Task: estimate the r²SCAN+rVV10 result for a surface Mo atom (bonded to H and 10 Mo; level with the adsorbate-free surface's top heavy atom; one of 3 alike) beside the adsorbed product of the step aniline → NHPh* + H* (aniline dissociates at a bond to H) on pristine Mo(110) (adsorbate coverage of 0.89 per nm²) (remark: the product may have lower forms).
Answer: d(Mo–H) 1.94 Å, shortest Mo–Mo bond 2.60 Å and longest Mo–Mo bond length 3.14 Å